First-principles data

Within PBEsol on r2SCAN+rVV10 geometries, a free-standing (001) film of 6 cation layers cut from polar orthorhombic (Pca21) Hf0.5Zr0.5O2 (polar axis c, Hf and Zr in alternate planes, 1×2 cell, with 2 × (OH⁻ added on the positive face and H⁺ added on the negative face), doped with 1 Si for Hf per 53 Å² cell, dopants in the middle layers) (remark: not checked against measurements; the doped film is only metastable) is found to have a dissolution energy of SiO2 (α-cristobalite) with formation of monoclinic HfO2 of 1.233 eV per Si. a substrate-free ZrO2 film with a thickness of 6 cation layers, cut parallel to the (001) plane of the polar Pca21 crystal (polar axis c, 1×2 cell, with 2 × (OH⁻ added on the positive face and H⁺ added on the negative face), doped with 1 Si for Zr per 53 Å² cell, dopants in the outermost cation layer at the polarization's negative face) was studied in one-shot HSE06 on r2SCAN+rVV10 orbitals and geometries (remark: not checked against measurements), where its dissolution energy of SiO2 (α-cristobalite) with formation of monoclinic ZrO2 equals -0.666 eV per Si. Within r2SCAN+rVV10, a freestanding HfO2 membrane with (-111) faces and 6 cation layers, derived from the monoclinic P21/c polymorph (2×1 cell, bare, doped with 1 Si for Hf per 87 Å² cell, dopants in the middle layers) (remark: not checked against measurements) is found to have a dissolution energy of SiO2 (α-cristobalite) with formation of monoclinic HfO2 of 2.314 eV per Si and a vacuum-level step change abs(ΔE_vac(doped) − ΔE_vac(undoped)) of 0.24 eV.